Computed values

Q: What does DFT-r2SCAN give for W2NbMoC2 in Pm, monoclinic?
A: The ρ_calc is 12.52 g/cm3, the ⟨d_NN⟩ is 2.127 angstrom, the length of lattice vector a is 4.703 angstrom, the lattice parameter b is 3.073 angstrom, the c is 5.327 angstrom and the conventional unit-cell parameter β is 90.16 deg.

Task: estimate the DFT-r2SCAN result for Nb4Zr2C3 in P-3m1, trigonal.
Answer: ρ_calc 7.260 g/cm3, ⟨d_NN⟩ 2.224 angstrom, length of lattice vector a 3.186 angstrom, c 15.36 angstrom and average of the 3 shortest interatomic distances from the Zr site 2.303 angstrom

Task: estimate the DFT-r2SCAN result for TaFeF6 in Fm-3m, cubic.
Answer: ρ_calc 4.500 g/cm3, ⟨d_NN⟩ 1.973 angstrom, length of lattice vector a 8.030 angstrom and average of the 6 shortest interatomic distances from the Ta site 1.962 angstrom

Task: estimate the DFT-r2SCAN result for Ag6TeS6 in R-3m, rhombohedral.
Answer: ρ_calc 5.836 g/cm3, ⟨d_NN⟩ 2.452 angstrom, length of lattice vector a 11.57 angstrom, c 7.122 angstrom and average of the 3 shortest interatomic distances from the S site 2.522 angstrom

Q: What does DFT-r2SCAN give for LiCaSeCl in R3m?
A: The ρ_calc is 2.237 g/cm3, the ⟨d_NN⟩ is 2.589 angstrom, the length of lattice vector a is 4.461 angstrom, the c is 20.86 angstrom and the average of the 4 shortest interatomic distances from the Ca site is 2.746 angstrom.

Task: estimate the DFT-r2SCAN result for Sn2Al3RhLa3 in P-62m, hexagonal.
Answer: ρ_calc 6.235 g/cm3, ⟨d_NN⟩ 2.899 angstrom, length of lattice vector a 7.533 angstrom, c 4.542 angstrom and average of the 11 shortest interatomic distances from the La site 3.376 angstrom

Q: What does DFT-r2SCAN give for AlCo2Si in Fm-3m, cubic (-0.8% (110) biaxial strain)?
A: The ρ_calc is 6.719 g/cm3, the ⟨d_NN⟩ is 2.392 angstrom, the smallest first-neighbour distance of cobalt is 2.391 angstrom, the maximum distance from Co to its first-shell neighbors is 2.416 angstrom and the strain along the (110) plane normal is 0.535 %.

Q: What does DFT-r2SCAN give for ZnAgZr4 in P4/mmm, tetragonal?
A: The ρ_calc is 7.155 g/cm3, the ⟨d_NN⟩ is 2.968 angstrom, the length of lattice vector a is 3.278 angstrom, the c is 11.63 angstrom and the average of the 12 shortest interatomic distances from the Zr site is 3.126 angstrom.